## Nb5Ni4As4 (I4/m)
r2SCAN results
real part of the dielectric function at 633 nm: 4.5
imaginary part of the dielectric function at 633 nm: 22

## Ba2Zn4InGe3 (P-4m2)
r2SCAN results
interband contribution to ε2 at 3 eV: 20
interband contribution to ε2 at 5 eV: 6.0

## Ac4Al3VO12 (Im-3m)
r2SCAN+U results
minimum Al–O interatomic distance: 1.89 Å
minimum V–O interatomic distance: 2.00 Å
minimum Ac–O interatomic distance: 2.75 Å

## Sc2TeO6 (P4_2/mnm)
r2SCAN results
electron DOS effective mass: 3.4 m0
effective DOS Nc (T = 300 K): 1.6e+20 per cm³
E_CB2 − E_CB1: 0.62 eV
mh*: 2.0 m0
hole density-of-states effective mass: 2.0 m0
300 K effective density of valence-band states NV: 6.8e+19 per cm³

## Na3MnPu2Se6 (C2/m)
r2SCAN+rVV10 results
cell volume per atom: 24.7 Å^3/atom

## Ba3In2(HPO3)6 (R-3)
r2SCAN results
number of electrons in occupied 1s states per H atom: 1.1
centroid of the occupied H 1s PDOS (E_VBM = 0): -3.56 eV
number of electrons in occupied 3p states per P atom: 1.5
centroid of the occupied P 3p PDOS (E_VBM = 0): -4.88 eV
number of electrons in occupied 2p states per O atom: 5.1
centroid of the occupied O 2p PDOS (E_VBM = 0): -2.21 eV

## V3ZnC (Cmcm)
r2SCAN results
ρλ along the worst axis: 45.8 ×10⁻¹⁶ Ω m²

## Y4Cu7O16 (P-1)
r2SCAN results
bulk modulus K: 151 GPa

## Tl4La3YS8 (R-3m)
r2SCAN+rVV10 results
Vzz(La): 6.04 ×10²¹ V/m²
η of the EFG at La: 0.25
absolute value of the nuclear quadrupole coupling constant of lanthanum: 30.1 MHz
position of the highest-frequency peak in the lanthanum NQR spectrum: 6.41 MHz
Vzz(Y): 1.73 ×10²¹ V/m²
η of the EFG at Y: 0.00

## InIr2O6 (P21/m)
r2SCAN results
electron DOS effective mass: 6.5 m0
effective DOS Nc (T = 300 K): 4.1e+20 per cm³
spacing of the two lowest conduction bands in the spin channel of the CBM: 0.00 eV
mh*: 3.2 m0
hole density-of-states effective mass: 3.8 m0
300 K effective density of valence-band states NV: 1.9e+20 per cm³

## Sc2InAl (Pmmm)
r2SCAN results
log-log slope of magnetic moment versus volume: 0.71
bulk modulus B: 76.4 GPa

## NiRh4AuGa2 (P4/mmm)
r2SCAN results
minimum Ni–Rh interatomic distance: 2.56 Å
minimum Rh–Ga interatomic distance: 2.56 Å
minimum Rh–Au interatomic distance: 2.70 Å